DFT results

With SevenNet-0 (machine-learned potential), we obtain for TiMo3S8 (space group Imm2) (remark: doubtful: it includes the strain energy of another functional's geometry) a formation energy of -0.94 eV/atom.
With DFT (LDA), we obtain for MgSiN2 (space group R3m) a formation energy of -1.13 eV/atom.